Q: What does r2SCAN give for C on As's site at the As core of the 90° Shockley partial in BAs in F-43m (Burgers vector 1/6⟨112⟩, line along ⟨110⟩, glide plane (111), core structure: glide set, with the double-period reconstruction, one defect per 13.5 Å of line)?
A: The nearest-neighbor distance of C at the dislocation core, charge state -1 is 1.66 Å, the Löwdin charge on C at the dislocation core in charge state -1 is -0.32 e, the core-centre distance of the minimum-energy site, charge -1 is 4.0 Å and the excess Voronoi volume, in the undecorated dislocation core, of the lowest-energy site for defect charge -1 is -6.0 %.